{"compound": "Al(CH3)2ClI* → Al(CH3)2I* + Cl* on the Al-terminated Al3Ta(110) surface", "method": "RPBE//rev-vdW-DF2", "remark": "an earlier saddle may be higher", "activation barrier from the adsorbed reactant [eV]": 0.72}